| Crystal | Symmetry | System | Method | Result |
|---|---|---|---|---|
| AlGaN2 | P4/mmm | +0.5% uniaxial strain along [110] | PBE+D3 | calculated direct band gap 2.029 eV |
| Al5Cu3 | Pm | +2% strain applied along the [100] axis | PBE | cell length a 4.671 Å; unit-cell parameter b 2.777 Å; c-axis length 9.148 Å; ρ 4.632 g/cm3; nearest-neighbor distance averaged over all atoms 2.640 Å; smallest first-neighbour distance of aluminum 2.564 Å |
| Ru2GeSi | P4/mmm | - | PBEsol | lowest Γ-point phonon frequency excluding acoustic modes (imaginary reported as negative) 118.9 cm^-1 |
| ordered CsCdCl1.5I1.5 | P-4m2 | - | PBE | mean atomic volume 37.4 Å^3/atom |